[rev-vdW-DF2] cyclo[C(CH2)CHCHCHCH] adsorbed on Ir(111): shortest adsorbate-to-substrate C–Ir bond distance = 2.13 angstrom, longest C-C bond length in the adsorbate = 1.49 angstrom